Calculated properties

Crystal & Symmetry & System & Theory & Remark & Result \\
\hline
cobalt germanide (CoGe2) & C2/m & (100)-oriented surface, 10.8 Å slab & HISS & - & DOS near E_F (about ±0.2 eV) 0.323 states/eV per atom \\
ZrAu2Ga intermetallic & - & (110) slab, slab thickness of about 9 Å & LDA & - & DOS near E_F (about ±0.2 eV) 0.677 states/eV per atom \\
Ti2CSb(11-20) surface & R-3m & 8.0 Å slab & LDA (VWN) & - & DOS near E_F (about ±0.2 eV) 0.792 states/eV per atom \\
Ni2AuSn4 intermetallic & R-3m & (11-20)-oriented surface, 4.2 Å slab & PBEsol & doubtful & DOS near E_F (about ±0.2 eV) 0.548 states/eV per atom \\
Hf5MnRh4 & P4/mmm & (101) surface, 9.4 Å film & HSEsol & doubtful & DOS near E_F (about ±0.2 eV) 0.574 states/eV per atom \\
barium iridium silicide (BaIr4Si4) & I4/m & - & r2SCAN+SOC & - & DOS near E_F (about ±0.2 eV) 0.308 states/eV per atom \\
Ag7In6 & R-3m & (10-11) surface, 4.8 Å film & r2SCAN+D4 & - & DOS near E_F (about ±0.2 eV) 0.457 states/eV per atom \\
zirconium cobalt arsenide (ZrCo2As2) & P4/nmm & - & PBEsol & - & DOS near E_F (about ±0.2 eV) 0.440 states/eV per atom; spin polarisation in the vicinity of the Fermi level 11.16 %; highest spin moment of any atom 0.624 Bohr magnetons \\
Ir3Cu2 intermetallic & R-3m & (10-11)-oriented surface, 6.9 Å slab & PBEsol & - & DOS near E_F (about ±0.2 eV) 1.118 states/eV per atom \\
Ca3CuIn3Si2 & P-62m & (10-10) surface, 18.7 Å film & r2SCAN+D3(BJ) & - & DOS near E_F (about ±0.2 eV) 0.292 states/eV per atom \\
CrAl12 intermetallic & - & (001) slab, slab thickness of about 8 Å & HSEsol & doubtful & DOS near E_F (about ±0.2 eV) 0.311 states/eV per atom \\
Sr3In4Al2 & C2/m & (010) surface, 9.7 Å film & vdW-DF & - & DOS near E_F (about ±0.2 eV) 0.635 states/eV per atom \\
manganese cobalt silicide (Mn3Co3Si2) & R3m & (11-20)-oriented surface, 5.9 Å slab & r²SCAN & - & DOS near E_F (about ±0.2 eV) 0.370 states/eV per atom; spin polarisation in the vicinity of the Fermi level 22.86 %; highest spin moment of any atom 3.932 Bohr magnetons \\
niobium molybdenum oxide (NbMoO4) & I-4m2 & (100)-oriented surface, 4.0 Å slab & HSE06 & - & DOS near E_F (about ±0.2 eV) 0.355 states/eV per atom \\
BaIrGa2 & R-3m & (10-10) surface, 12.3 Å film & HSE06 & - & DOS near E_F (about ±0.2 eV) 0.419 states/eV per atom \\
ordered Ta0.5Nb1.5TiC3(100) surface & C2/m & 9.3 Å slab & HLE17 & - & DOS near E_F (about ±0.2 eV) 0.471 states/eV per atom \\
Ta8Sn intermetallic & I4/mmm & (100)-oriented surface, 4.9 Å slab & HSE06 & - & DOS near E_F (about ±0.2 eV) 0.518 states/eV per atom \\
LiPdH & P4/mmm & - & HSE06 & - & DOS near E_F (about ±0.2 eV) 0.119 states/eV per atom \\
titanium cobalt germanide (TiCoGe) & P6_3mc & (10-10)-oriented surface, 10.3 Å slab & LDA & - & DOS near E_F (about ±0.2 eV) 1.065 states/eV per atom \\
Ti5In intermetallic & Cmmm & (100)-oriented surface, 8.2 Å slab & PBEsol & - & DOS near E_F (about ±0.2 eV) 1.544 states/eV per atom \\
Zr2FeSi2 & P4/mbm & (100) surface, 12.3 Å film & BEEF-vdW & - & DOS near E_F (about ±0.2 eV) 0.690 states/eV per atom \\
CaYCu2Ge2 & P-3m1 & (11-20) surface, 8.4 Å film & r2SCAN+SOC & - & DOS near E_F (about ±0.2 eV) 0.493 states/eV per atom \\
calcium aluminum silicide (CaAlSi) & I4_1md & (110)-oriented surface, 13.4 Å slab & r²SCAN & - & DOS near E_F (about ±0.2 eV) 0.345 states/eV per atom \\
TaPt2Si3 & Pmc21 & (010) surface, 9.3 Å film & HSE06 & - & DOS near E_F (about ±0.2 eV) 0.278 states/eV per atom \\